Simulation summary

r2SCAN+rVV10 gives the reaction Ru(acac)2(CO)2 → C12H13O6Ru* + H* (by C-H scission, with the H going to the surface's N; Ru(acac)2(CO)2 = bis(acetylacetonato)dicarbonylruthenium) at a full inhibitor layer of bis(dimethylamino)dimethylsilane (bound by SiMe2(NMe2)2 → SiC4H12N* + C2H6N*; 1.1 per nm²), less one molecule per cell, on clean TiN(100) (supercell area of 1.78 nm²) a Bader charge of the reacting Ti atom at the transition state of 1.84 e, a Bader charge of the reacting N atom at the transition state of -1.73 e, a Bader charge of the reacting C atom at the transition state of -0.22 e and a Bader charge of the reacting H atom at the transition state of 0.34 e.